According to r²SCAN, LiAsO3 [C2/c] has an average frequency weighted by the Li partial VDOS of 354 1/cm, an average frequency weighted by the As partial VDOS of 320 1/cm and an average frequency weighted by the O partial VDOS of 466 1/cm.

At the r²SCAN level, L12 TmAl3 shows an average frequency weighted by the Tm partial VDOS of 130 1/cm and an average frequency weighted by the Al partial VDOS of 237 1/cm.

According to r²SCAN, Li2ZnGeO4 [Pc] has an average frequency weighted by the Li partial VDOS of 423 1/cm, an average frequency weighted by the Zn partial VDOS of 189 1/cm, an average frequency weighted by the Ge partial VDOS of 296 1/cm and an average frequency weighted by the O partial VDOS of 468 1/cm.

According to r2SCAN+U, Mn4Ta2O9 [P-3c1] has an average frequency weighted by the Mn partial VDOS of 188 1/cm, an average frequency weighted by the Ta partial VDOS of 176 1/cm and an average frequency weighted by the O partial VDOS of 430 1/cm.

According to r²SCAN, MgCd3O4 [P-43m] has an average frequency weighted by the Mg partial VDOS of 341 1/cm, an average frequency weighted by the Cd partial VDOS of 120 1/cm and an average frequency weighted by the O partial VDOS of 408 1/cm.

At the r²SCAN level, RbCd(CO3)F [P-6c2] shows an average frequency weighted by the Rb partial VDOS of 90 1/cm, an average frequency weighted by the Cd partial VDOS of 123 1/cm, an average frequency weighted by the C partial VDOS of 1002 1/cm, an average frequency weighted by the O partial VDOS of 499 1/cm and an average frequency weighted by the F partial VDOS of 200 1/cm.

At the r²SCAN level, Li8PtO6 [R-3] shows an average frequency weighted by the Li partial VDOS of 449 1/cm, an average frequency weighted by the Pt partial VDOS of 190 1/cm and an average frequency weighted by the O partial VDOS of 422 1/cm.

At the r2SCAN+rVV10 level, BaS2F10 [C2/c] shows an average frequency weighted by the Ba partial VDOS of 91 1/cm, an average frequency weighted by the S partial VDOS of 460 1/cm and an average frequency weighted by the F partial VDOS of 301 1/cm.

At the r²SCAN level, LaCr4Se8 [R-3m] shows an average frequency weighted by the La partial VDOS of 88 1/cm, an average frequency weighted by the Cr partial VDOS of 199 1/cm and an average frequency weighted by the Se partial VDOS of 142 1/cm.

According to r²SCAN, Ag2SiSe3 [P21/c] has an average frequency weighted by the Ag partial VDOS of 69 1/cm, an average frequency weighted by the Si partial VDOS of 356 1/cm and an average frequency weighted by the Se partial VDOS of 142 1/cm.

At the r2SCAN+rVV10 level, ZnB2C8N8 [P-3m1] shows an average frequency weighted by the Zn partial VDOS of 147 1/cm, an average frequency weighted by the B partial VDOS of 823 1/cm, an average frequency weighted by the C partial VDOS of 759 1/cm and an average frequency weighted by the N partial VDOS of 544 1/cm.

According to r2SCAN+rVV10, BaSrMnS3 [Pnma] has an average frequency weighted by the Ba partial VDOS of 97 1/cm, an average frequency weighted by the Sr partial VDOS of 108 1/cm, an average frequency weighted by the Mn partial VDOS of 171 1/cm and an average frequency weighted by the S partial VDOS of 210 1/cm.

According to r2SCAN+U, Rb2NaMoF6 [Fm-3m] has an average frequency weighted by the Rb partial VDOS of 78 1/cm, an average frequency weighted by the Na partial VDOS of 228 1/cm, an average frequency weighted by the Mo partial VDOS of 236 1/cm and an average frequency weighted by the F partial VDOS of 250 1/cm.

At the r2SCAN+rVV10 level, C8H24As6BiN2RbS12 [R-3] shows an average frequency weighted by the Rb partial VDOS of 59 1/cm, an average frequency weighted by the Bi partial VDOS of 77 1/cm, an average frequency weighted by the C partial VDOS of 757 1/cm, an average frequency weighted by the As partial VDOS of 164 1/cm, an average frequency weighted by the N partial VDOS of 867 1/cm and an average frequency weighted by the H partial VDOS of 1670 1/cm.

At the r2SCAN+U level, Fe2MoO4 [C2/m] shows an average frequency weighted by the Fe partial VDOS of 237 1/cm, an average frequency weighted by the Mo partial VDOS of 218 1/cm and an average frequency weighted by the O partial VDOS of 434 1/cm.

According to r2SCAN+rVV10, La2PdS3 [C2/c] has an average frequency weighted by the La partial VDOS of 109 1/cm, an average frequency weighted by the Pd partial VDOS of 90 1/cm and an average frequency weighted by the S partial VDOS of 232 1/cm.

At the r2SCAN+U level, Ti2VO4 [Fdd2] shows an average frequency weighted by the Ti partial VDOS of 270 1/cm, an average frequency weighted by the V partial VDOS of 277 1/cm and an average frequency weighted by the O partial VDOS of 435 1/cm.

At the r²SCAN level, Sr3Al2MoO9 [P-3m1] shows an average frequency weighted by the Sr partial VDOS of 142 1/cm, an average frequency weighted by the Al partial VDOS of 400 1/cm, an average frequency weighted by the Mo partial VDOS of 288 1/cm and an average frequency weighted by the O partial VDOS of 438 1/cm.

At the r2SCAN+U level, CoPO4 [Pna21] shows an average frequency weighted by the Co partial VDOS of 246 1/cm, an average frequency weighted by the P partial VDOS of 615 1/cm and an average frequency weighted by the O partial VDOS of 499 1/cm.

According to r2SCAN+U, monoclinic FeNbO4 [P2/c] has an average frequency weighted by the Fe partial VDOS of 238 1/cm, an average frequency weighted by the Nb partial VDOS of 245 1/cm and an average frequency weighted by the O partial VDOS of 443 1/cm.

At the r²SCAN level, scheelite-type KReO4 shows an average frequency weighted by the K partial VDOS of 124 1/cm, an average frequency weighted by the Re partial VDOS of 190 1/cm and an average frequency weighted by the O partial VDOS of 459 1/cm.

At the r²SCAN level, Ca2BiInO6 [R-3] shows an average frequency weighted by the Ca partial VDOS of 200 1/cm, an average frequency weighted by the Bi partial VDOS of 163 1/cm, an average frequency weighted by the In partial VDOS of 175 1/cm and an average frequency weighted by the O partial VDOS of 380 1/cm.

According to r²SCAN, vysotskite (PdS) has an arithmetic mean of the phonon frequencies of 234 1/cm, a Debye temperature from the mean phonon frequency of 449 K, a width of the widest forbidden frequency range between phonon bands of 91 1/cm, a zero-point vibrational energy of 43.5 meV atom⁻¹ and a specific heat at constant volume at 298 K of 0.318 J/g·K.

According to r²SCAN, Rb3K3HgF8 [R-3m] has an average frequency weighted by the Rb partial VDOS of 86 1/cm, an average frequency weighted by the K partial VDOS of 133 1/cm, an average frequency weighted by the Hg partial VDOS of 84 1/cm and an average frequency weighted by the F partial VDOS of 197 1/cm.